First-principles data

r²SCAN on HSE06 geometries predicts that the complex formed by Sc on the Al site and Li on the Al site in aluminum nitride (charge -1, spin 1/2, about Cs symmetry, nucleus: N with 4 Al at 1.89 to 1.91 Å, 2.89 Å from the atom with the most spin, mean of 2 alike) (remark: in a test radical the isotropic part was over 25% off the all-electron value) has an isotropic ¹⁴N hyperfine coupling a of 4.34 MHz and an axial ¹⁴N hyperfine coupling b (A∥ = a + 2b) of 2.45 MHz.
DD-PBE0 on HSE06 geometries gives Ca on Ga's site next to Li on Ga's site in wurtzite GaN (space group P63mc) (charge -2, spin 1/2, about Cs symmetry, nucleus: N with 4 Ga at 1.93 to 1.97 Å, 2.91 Å from the atom with the most spin, mean of 2 alike) an isotropic ¹⁴N hyperfine coupling a of 3.11 MHz, an axial ¹⁴N hyperfine coupling b (A∥ = a + 2b) of 1.88 MHz, a quadrupole coupling eQVzz/h of ¹⁴N of 0.25 MHz and a net spin on the atom (in its Voronoi cell) of 0.032 electrons.
DD-PBE0 on HSE06 geometries predicts that the complex formed by a B vacancy and C on the N site in boron nitride (space group F4̄3m) (charge -1, spin 1/2, about Cs symmetry, nucleus: N with 3 B at 1.50 to 1.52 Å, with the most spin, mean of 2 alike) has an isotropic ¹⁴N hyperfine coupling a of 45.0 MHz, an axial ¹⁴N hyperfine coupling b (A∥ = a + 2b) of 23.5 MHz, a quadrupole coupling eQVzz/h of ¹⁴N of 0.96 MHz and a net spin on the atom (in its Voronoi cell) of 0.435 electrons.
PBEsol on HSE06 geometries predicts that the complex formed by a Si-on-N antisite defect and a Si-on-N antisite defect in β-silicon nitride (charge +1, spin 1/2, on the N site with 3 Si at a mean 1.73 Å and the N site with 3 Si at a mean 1.73 Å, about C3 symmetry, nucleus: N with 3 Si at 1.78 Å, 5.29 Å from the atom with the most spin) (remark: this charge is never the stable one) has an isotropic ¹⁴N hyperfine coupling a of 6.40 MHz, an axial ¹⁴N hyperfine coupling b (A∥ = a + 2b) of 3.37 MHz, a quadrupole coupling eQVzz/h of ¹⁴N of -1.26 MHz and a net spin on the atom (in its Voronoi cell) of 0.067 electrons.